DFT results

DFT-PBEsol predicts that Ru_Ir in Ga4CoIr2 (R-3m) (substituted fraction x = 1/8) has an electronic DOS in a window of about ±0.4 eV centered on the Fermi energy of 0.585 states/eV per atom. MS-PBEl gives Mo5Si3 (C2/c) an electronic DOS in a window of about ±0.4 eV centered on the Fermi energy of 0.629 states/eV per atom. hybrid DFT (HSE06) gives Cu4La2As2P (C222_1) an electronic DOS in a window of about ±0.4 eV centered on the Fermi energy of 0.309 states/eV per atom. DFT (r2SCAN) gives a neutral Ga-on-Al antisite (site 5 of 5) in Zn3GaAl12 (P4/mmm) (32-atom cell) an electronic DOS in a window of about ±0.4 eV centered on the Fermi energy of 0.363 states/eV per atom. hybrid DFT (HSE06) predicts that neutral Pt_Mg in Ga2Pt3Mg2 (R-3m) (28 atoms/cell) has an electronic DOS in a window of about ±0.4 eV centered on the Fermi energy of 0.259 states/eV per atom. DFT (r2SCAN) predicts that neutral C_i in Al2Ti3 (R-3m) (35 atoms/cell) has an electronic DOS in a window of about ±0.4 eV centered on the Fermi energy of 0.613 states/eV per atom, a spin polarization P close to the Fermi level of -7.41 %, a net magnetic moment of the simulation cell (spin only) of 10.18 μB and a maximum local spin moment of 0.903 μB. r2SCAN+rVV10 gives neutral V_Fe in FeTiSi (Pnma) (24 atoms/cell) an electronic DOS in a window of about ±0.4 eV centered on the Fermi energy of 0.537 states/eV per atom. DFT-PBEsol predicts that Sn_Ge in Y5Ge3C (P6_3/mcm) (with 8.33% tin) has an electronic DOS in a window of about ±0.4 eV centered on the Fermi energy of 0.557 states/eV per atom. DFT (r2SCAN) gives neutral V_Rh in Pt3RhCa2 (R-3m) (24 atoms/cell) an electronic DOS in a window of about ±0.4 eV centered on the Fermi energy of 0.514 states/eV per atom. DFT (r2SCAN) predicts that neutral V_Mn in Ga2CoMn (I4/mmm) (32 atoms/cell) (remark: doubtful: it relaxed to a cell whose proportions differ from the given one's by over 8%) has an electronic DOS in a window of about ±0.4 eV centered on the Fermi energy of 0.438 states/eV per atom, a spin polarization P close to the Fermi level of -0.68 %, a net magnetic moment of the simulation cell (spin only) of 4.013 μB and a maximum local spin moment of 3.622 μB. r2SCAN+SOC predicts that In_Zn in Zn3BaP3 (Pm-3n) (substituted fraction x = 1/12) has an electronic DOS in a window of about ±0.4 eV centered on the Fermi energy of 0.136 states/eV per atom. hybrid DFT (HSE06) predicts that W-site vanadium in Mo2W2Ta (R-3m) (substituted fraction x = 1/14) has an electronic DOS in a window of about ±0.4 eV centered on the Fermi energy of 0.346 states/eV per atom. optB86b-vdW predicts that SnTaSe2 (P6_3/mmc) (remark: doubtful) has an electronic DOS in a window of about ±0.4 eV centered on the Fermi energy of 0.414 states/eV per atom. DFT-PBEsol gives neutral Sr_Ba in ordered Ba0.5Sr0.5PdZn (P-3m1) (24 atoms/cell) an electronic DOS in a window of about ±0.4 eV centered on the Fermi energy of 0.411 states/eV per atom. hybrid DFT (HSE06) predicts that Hf_W (site 2 of 2) in Mo3W4C7 (P-6m2) (with 25% hafnium) has an electronic DOS in a window of about ±0.4 eV centered on the Fermi energy of 0.236 states/eV per atom. PBEsol+SOC gives Pd7Ru (Fm-3m) an electronic DOS in a window of about ±0.4 eV centered on the Fermi energy of 1.582 states/eV per atom. hybrid DFT (HSE06) predicts that As substituting for Ge (next to 2 Ge, 3 Si, 3 Ti and 2 Zr) in ZrTi3Ge3Si5 (P2) (1 in 9) has an electronic DOS in a window of about ±0.4 eV centered on the Fermi energy of 0.267 states/eV per atom. DFT-PBEsol predicts that neutral V_Mn in Ga3Co2Mn (P4/mmm) (24 atoms/cell) has an electronic DOS in a window of about ±0.4 eV centered on the Fermi energy of 0.569 states/eV per atom, a spin polarization P close to the Fermi level of -10.93 %, a net magnetic moment of the simulation cell (spin only) of 6.503 μB and a maximum local spin moment of 2.424 μB. HSEsol gives Bi substituting for Sn in Mg7InSn2 (I4/mmm) (25% Bi) an electronic DOS in a window of about ±0.4 eV centered on the Fermi energy of 0.249 states/eV per atom. DFT-PBEsol predicts that neutral V_Mg in Rh2MgSi (P4/mmm) (32 atoms/cell) has an electronic DOS in a window of about ±0.4 eV centered on the Fermi energy of 0.325 states/eV per atom. HSE12s predicts that Ge_In in InPtCoHf (R3m) (substituted fraction x = 1/8) has an electronic DOS in a window of about ±0.4 eV centered on the Fermi energy of 0.115 states/eV per atom, a net magnetic moment of the simulation cell (spin only) of 0.005 μB and a maximum local spin moment of 1.954 μB. BEEF-vdW predicts that neutral Au_Mg in Au9MnMg2 (P4/mmm) (24 atoms/cell) has an electronic DOS in a window of about ±0.4 eV centered on the Fermi energy of 0.345 states/eV per atom, a spin polarization P close to the Fermi level of -18.95 %, a net magnetic moment of the simulation cell (spin only) of 8.838 μB and a maximum local spin moment of 4.099 μB. DFT (r2SCAN) gives Cu5Pt3 (R-3m) an electronic DOS in a window of about ±0.4 eV centered on the Fermi energy of 0.486 states/eV per atom. DFT (r2SCAN) gives NiBaGe3 (Fmm2) an electronic DOS in a window of about ±0.4 eV centered on the Fermi energy of 0.367 states/eV per atom.